tetragonal MgCa4La in #123 was studied in PBEsol (remark: doubtful), where its near-Fermi-level density of states (DOS, window half-width ≈ 0.2 eV) equals 1.479 states/eV per atom.

Within HSE06, monoclinic Al2Ga2N3As in #8 is found to have a near-Fermi-level density of states (DOS, window half-width ≈ 0.2 eV) of 0.036 states/eV per atom.

Within TPSS, tetragonal Al3IrCo2 in #123 is found to have a near-Fermi-level density of states (DOS, window half-width ≈ 0.2 eV) of 0.312 states/eV per atom, a spin polarization ratio near the Fermi energy of 47.36 % and a maximum local spin moment of 0.297 μ_B.

Within HSE06, Ti5Ni3 in P4/mmm is found to have a near-Fermi-level density of states (DOS, window half-width ≈ 0.2 eV) of 0.580 states/eV per atom.

Within WC, trigonal La2Cu2GeSn in #156 (at the lattice parameters of Y2Cu2GeSn) is found to have a near-Fermi-level density of states (DOS, window half-width ≈ 0.2 eV) of 0.181 states/eV per atom.

Within HSE06, Ni3Cu in I4/mmm is found to have a near-Fermi-level density of states (DOS, window half-width ≈ 0.2 eV) of 0.394 states/eV per atom, a spin polarization ratio near the Fermi energy of -43.35 % and a maximum local spin moment of 0.929 μ_B.

Within HISS+SOC, cubic AlAgPdHf in #216 is found to have a near-Fermi-level density of states (DOS, window half-width ≈ 0.2 eV) of 0.285 states/eV per atom and an average vF of 6.689 10⁵ m/s.

HfTiCu in I4mm was studied in HSE06, where its near-Fermi-level density of states (DOS, window half-width ≈ 0.2 eV) equals 0.392 states/eV per atom and its average vF equals 4.043 10⁵ m/s.

monoclinic RuTa5 in #12 (+3% [010] uniaxial strain) was studied in BEEF-vdW, where its near-Fermi-level density of states (DOS, window half-width ≈ 0.2 eV) equals 0.706 states/eV per atom, its E_strain equals 9.087 meV atom⁻¹ and its uniaxial stress (+ tensile, − compressive) equals 5.717 GPa.

fluorite-type PtAl2 in Fm-3m was studied in HSE12s, where its near-Fermi-level density of states (DOS, window half-width ≈ 0.2 eV) equals 0.337 states/eV per atom and its average vF equals 11.71 10⁵ m/s.

Within HSE06, hexagonal VMo2C in #194 (at the lattice parameters of Ti2VC) is found to have a near-Fermi-level density of states (DOS, window half-width ≈ 0.2 eV) of 0.459 states/eV per atom, a spin polarization ratio near the Fermi energy of 18.01 % and a maximum local spin moment of 1.835 μ_B.

tetragonal AuAgTi in #107 was studied in HSE06, where its near-Fermi-level density of states (DOS, window half-width ≈ 0.2 eV) equals 0.332 states/eV per atom, its spin polarization ratio near the Fermi energy equals 29.31 %, its elastic stiffness constant C11 equals 127.0 GPa, its elastic stiffness constant C12 equals 128.1 GPa, its elastic stiffness constant C13 equals 79.65 GPa and its elastic stiffness constant C33 equals 197.6 GPa.